DFT results

Q: What does r2SCAN meta-GGA give for SrCaZn2 (Pmc21)?
A: The Bader volume averaged over Sr sites is 23.4 Å^3, the Bader volume averaged over Ca sites is 18.4 Å^3 and the Bader volume averaged over Zn sites is 37.1 Å^3.

Task: estimate the r2SCAN meta-GGA result for tetragonal TaNbCrFe (P4mm).
Answer: ΔEf 0.05 eV per atom

Q: What does r2SCAN meta-GGA give for orthorhombic Mg₂ZrPt (Cmcm)?
A: The reflectivity at 450 nm is 48 %, the reflectivity at 550 nm is 47 %, the reflectivity at 633 nm is 52 % and the reflectivity at 650 nm is 54 %.

Task: estimate the r2SCAN meta-GGA result for tetragonal Pt₂SbS₄ (I4₁/a).
Answer: maximum ρλ over the transport axes 116 ×10⁻¹⁶ Ω m²

Q: What does r2SCAN meta-GGA give for cubic AgNi₅Te₈ (F4̄3m)?
A: The minimum Ni–Te interatomic distance is 2.52 Å and the minimum Ag–Te interatomic distance is 2.65 Å.

Q: What does r2SCAN+rVV10 give for triclinic RbKSiTe₃ (P1̄)?
A: The minimum Si–Te interatomic distance is 2.47 Å, the minimum K–Te interatomic distance is 3.47 Å and the minimum Rb–Te interatomic distance is 3.59 Å.

Task: estimate the r2SCAN meta-GGA result for rock-salt TbS.
Answer: reflectivity at 450 nm 49 %, reflectivity at 550 nm 81 %, reflectivity at 633 nm 88 % and reflectivity at 650 nm 89 %

Task: estimate the r2SCAN meta-GGA result for 237Np Mössbauer spectroscopy of tetragonal NpMgPd₆ (P4/mmm).
Answer: chemical isomer shift of neptunium with respect to NpAl₂ -27 mm/s

Task: estimate the r2SCAN meta-GGA result for tetragonal Mg₄PdAl (I422).
Answer: maximum ρλ over the transport axes 16.0 ×10⁻¹⁶ Ω m²

Q: What does r2SCAN meta-GGA give for hexagonal La₂Mg₆In₃ (P6̄2m)?
A: The ε′(633 nm) is -5.8 and the imaginary part of the dielectric function at 633 nm is 19.

Q: What does r2SCAN+rVV10 give for In3GaBi4 (P-43m)?
A: The ε′(633 nm) is 1.2 and the imaginary part of the dielectric function at 633 nm is 28.

Q: What does r2SCAN+rVV10 give for monoclinic TlAuCl₃ (C2/m)?
A: The density is 6.20 g/cm^3.